Computed values

Formula & Case & Theory & d(Sn–O) of the new bond in the product [angstrom] \\
\hline
α-cristobalite SiO2(101) with 4.9 single silanols per nm² & reaction Si-O-H* + Sn(NMe2)4 → Si-O-Sn(NMe2)3* + HNMe2 (next cycle's ligand exchange; following O-H* + SiCl4 → O-SiCl3* + HCl and then O-SiCl3* + H2O → O-SiCl2(OH)* + HCl and then O-SiCl2(OH)* + H2O → O-SiCl(OH)2* + HCl and then O-SiCl(OH)2* + H2O → O-Si(OH)3* + HCl; the grafted Si is bonded to one O of the surface), 1.63 nm² cell & r²SCAN+rVV10 & 1.95 \\